Simulation summary

Cr₂WMoN₄ (space group Pmm2, #25), +1.5% (001) biaxial strain by SevenNet-0 (machine-learned potential) -> E_strained − E_unstrained 8.229 meV atom⁻¹, mean in-plane stress (negative in compression) 9.143 GPa
BN, nanosheet, uniaxially strained by +1.2% along a shortest lattice vector by Tersoff (force field) -> E_strained − E_unstrained 3.013 meV atom⁻¹, in-plane uniaxial stress (+ tensile, − compressive) 2.974 N/m
ordered Ge₀.₅Si₂.₅N₄ (space group Pm, #6), +1% (001) biaxial strain by MACE-MPA-0+D3(BJ) (machine-learned potential) -> E_strained − E_unstrained 2.898 meV atom⁻¹, mean in-plane stress (negative in compression) 4.270 GPa
ordered NiGe₀.₁₂₅Si₀.₈₇₅ (space group Cm, #8), -1.6% (001) biaxial strain by DFT (r2SCAN) (remark: doubtful) -> E_strained − E_unstrained 5.558 meV atom⁻¹
Na₃VO₄ (space group I4̄2m, #121), +2.4% biaxial (001) strain at constant perpendicular cell length by DFT-PBEsol -> E_strained − E_unstrained 4.802 meV atom⁻¹, mean in-plane stress (negative in compression) 2.290 GPa
SnSb₂Te₄ (space group I4̄m2, #119), uniaxial strain ∥ [001]: -3% by PET-OMAD-S (machine-learned potential) -> E_strained − E_unstrained 9.915 meV atom⁻¹, stress along the uniaxial loading direction (positive for tension) -3.431 GPa
CsRbTeI₆ (space group F4̄3m, #216), uniaxial strain ∥ [001]: +1.5% by PET-OMat-S (machine-learned potential) -> E_strained − E_unstrained 0.315 meV atom⁻¹, stress along the uniaxial loading direction (positive for tension) 0.143 GPa
ordered Sn₀.₂₅Si₀.₇₅ (space group P3̄m1, #164), -1.5% (101̄0) biaxial strain by PET-OMat-S (machine-learned potential) -> E_strained − E_unstrained 5.257 meV atom⁻¹, mean in-plane stress (negative in compression) -2.329 GPa
ordered AlSe₀.₅S₀.₅, nanosheet, -1.5% in-plane biaxial strain by DFT-PBEsol -> E_strained − E_unstrained 4.666 meV atom⁻¹, avg. in-plane σ_2D (tension > 0) -1.629 N/m
BaPbTi₂O₆ (space group Amm2, #38), -0.75% (001) biaxial strain by DFT-PBEsol -> E_strained − E_unstrained 1.711 meV atom⁻¹, mean in-plane stress (negative in compression) -2.642 GPa
ordered Hf₀.₅Zr₀.₅O₂ (space group P4̄m2, #115), uniaxial strain ∥ [110]: +0.8% by DFT-PBE -> E_strained − E_unstrained 0.841 meV atom⁻¹, stress along the uniaxial loading direction (positive for tension) 3.235 GPa
TiPBr (space group P6̄m2, #187), +1.5% biaxial (0001) strain at constant perpendicular cell length by vdW-DF2 -> E_strained − E_unstrained 4.632 meV atom⁻¹, mean in-plane stress (negative in compression) 1.853 GPa
ordered InP₀.₃₇₅As₀.₆₂₅ (space group Pm, #6), +2% biaxial (001) strain at constant perpendicular cell length by GFN1-xTB (tight binding) -> E_strained − E_unstrained 8.596 meV atom⁻¹, mean in-plane stress (negative in compression) 2.403 GPa
BiVO₄ (space group P4/nbm, #125), +2% (001) biaxial strain by MACE-MPA-0 (machine-learned potential) -> E_strained − E_unstrained 4.773 meV atom⁻¹, mean in-plane stress (negative in compression) 2.881 GPa
ordered PbS₀.₅Se₀.₅ (space group P4/mmm, #123), +1.2% (001) biaxial strain by DFT-PBEsol -> E_strained − E_unstrained 3.310 meV atom⁻¹, mean in-plane stress (negative in compression) 1.694 GPa
Ti4C3N (space group Pm-3m), -0.8% biaxial strain in the (001) plane by GFN1-xTB (tight binding) -> E_strained − E_unstrained 1.756 meV atom⁻¹, mean in-plane stress (negative in compression) -4.058 GPa
MgCdZn₂S₄ (space group P3m1, #156), +1% (0001) biaxial strain by DFT (r2SCAN) -> E_strained − E_unstrained 1.605 meV atom⁻¹, mean in-plane stress (negative in compression) 1.165 GPa
Cd₇Sn (space group P4/mmm, #123), shear strain of +4.5% between the [001] and [100] directions by DFT-PBEsol (remark: doubtful) -> E_strained − E_unstrained -1.248 meV atom⁻¹
BiSb3Te6 (space group R3m), -1.2% uniaxial strain along [1-100] by PBE+D3(BJ) -> E_strained − E_unstrained 0.742 meV atom⁻¹, stress along the uniaxial loading direction (positive for tension) -0.611 GPa
In₂GaAlSb₄ (space group P3m1, #156), -3.6% biaxial (112̄0) strain at constant perpendicular cell length by DFT-PBE (remark: doubtful) -> E_strained − E_unstrained 29.35 meV atom⁻¹
Cd₅S₂SeTe₂ (space group R3m, #160), -2% (0001) biaxial strain by DFT-PBEsol -> E_strained − E_unstrained 6.526 meV atom⁻¹, mean in-plane stress (negative in compression) -1.670 GPa
WCrGe₂Si₂ (space group Amm2, #38), -1% (100) biaxial strain by DFT-PBE -> E_strained − E_unstrained 4.052 meV atom⁻¹, mean in-plane stress (negative in compression) -4.689 GPa
Mo₃P (space group I4̄2m, #121), uniaxial strain ∥ [001]: -2.25% by AM05 (remark: doubtful: it includes the strain energy of another functional's geometry) -> E_strained − E_unstrained 6.689 meV atom⁻¹
LiNbO₂ (space group P6₃/mmc, #194), +1% (0001) biaxial strain by MACE-MPA-0 (machine-learned potential) -> E_strained − E_unstrained 2.880 meV atom⁻¹, mean in-plane stress (negative in compression) 4.503 GPa